Calculated properties

reaction Ru(cymene)(chd)* → Ru(cymene)* + chd* on Ru(0001) precovered with 5.7 CO per nm², 1.59 nm² cell, chd: 1,3-cyclohexadiene, cymene: p-cymene / harmonic transition-state theory on rev-vdW-DF2 (remark: this method missed its lab check on clean surfaces' barriers; the barrier may be too high, as the path starts above the reactants' lowest state; the path may rise further; only an estimate, as no saddle converged; may be too fast, as any rise to the separated fragments isn't counted) / base-10 logarithm of the forward reaction rate constant in s⁻¹ at 200 °C -2.9 / base-10 logarithm of the forward reaction rate constant in s⁻¹ at 300 °C 0.0 / base-10 logarithm of the forward reaction rate constant in s⁻¹ at 400 °C 2.0
reaction Ir(hfac)(CO)2* → Ir(CO)2* + hfac* on Ir(211) precovered with 7.7 CO per nm², 1.82 nm² cell, hfac: hexafluoroacetylacetonate / harmonic transition-state theory on RPBE//rev-vdW-DF2 (remark: it may split as it lands; only an estimate, as no saddle converged; may be too fast, as any rise to the separated fragments isn't counted; the reactant is unbound in this method, so this means little) / base-10 logarithm of the forward reaction rate constant in s⁻¹ at 200 °C 7.4 / base-10 logarithm of the forward reaction rate constant in s⁻¹ at 300 °C 8.5 / base-10 logarithm of the forward reaction rate constant in s⁻¹ at 400 °C 9.2
conversion of surface-bound Al(CH3)3 and MoF6 into surface-bound Al(CH3)3F and MoF5 on Mo(111) / harmonic transition-state theory on rev-vdW-DF2 (remark: this method missed its lab check on barriers; the path may rise further; a lower minimum lies just before the saddle; only an estimate, as no saddle converged; further bonds break past the saddle) / log10 of the forward rate constant in s⁻¹ at 200 °C, per site at unit coverages 9.5 / log10 of the forward rate constant in s⁻¹ at 300 °C, per site at unit coverages 9.8 / log10 of the forward rate constant in s⁻¹ at 400 °C, per site at unit coverages 9.9
the reaction Rh(CH2CHCH2)3* → Rh(CH2CHCH2)2* + CH2CHCH2* on Rh(211) precovered with 7.9 O per nm², 1.78 nm² cell / harmonic transition-state theory on r²SCAN+rVV10//rev-vdW-DF2 (remark: the same calculation in rev-vdW-DF2 missed its lab check on clean surfaces' barriers; the slab's lower magnetic state isn't used; may be too fast, as any rise to the separated fragments isn't counted) / base-10 logarithm of the forward reaction rate constant in s⁻¹ at 200 °C 10.5 / base-10 logarithm of the forward reaction rate constant in s⁻¹ at 300 °C 11.1 / base-10 logarithm of the forward reaction rate constant in s⁻¹ at 400 °C 11.5 / log10 of the probability of reaction per impinging gas molecule at 300 °C, provided the layer does not block it 0.0
SiBr3N(CH3)2* → N(CH3)2* + SiBr3* on the Mo/Si-terminated tetragonal MoSi2(110) surface / harmonic transition-state theory on r²SCAN+rVV10//rev-vdW-DF2 (remark: the same calculation in rev-vdW-DF2 missed its lab check on barriers; an adsorbate has partly split; only an estimate, as no saddle converged) / base-10 logarithm of the forward reaction rate constant in s⁻¹ at 200 °C 1.1 / base-10 logarithm of the forward reaction rate constant in s⁻¹ at 300 °C 3.2 / base-10 logarithm of the forward reaction rate constant in s⁻¹ at 400 °C 4.7
the reaction AlH(CH3)2* → AlH(CH3)* + CH3* on Al/Ni-terminated NiAl(110) precovered with 5.3 CH3 per nm², 0.94 nm² cell / harmonic transition-state theory on RPBE//rev-vdW-DF2 / base-10 logarithm of the forward reaction rate constant in s⁻¹ at 200 °C 6.0 / base-10 logarithm of the forward reaction rate constant in s⁻¹ at 300 °C 7.2 / base-10 logarithm of the forward reaction rate constant in s⁻¹ at 400 °C 8.0 / log10 of the backward rate constant in site⁻¹ s⁻¹ at 300 °C and unit coverages 9.8 / log10 of the probability of reaction per impinging gas molecule at 300 °C, provided the layer does not block it -3.6